At the r2SCAN level, a neutral missing tantalum atom (VTa) (11-fold site) in a sheet of Ta₂Te₃ (30-atom cell) shows a density of states within about 0.4 eV of the Fermi level of 0.377 states/eV per atom.
According to HSE06, the (110) surface of Y3Cu (space group P4/mmm) (9.8 Å film) has a calculated band gap of 0.00 eV.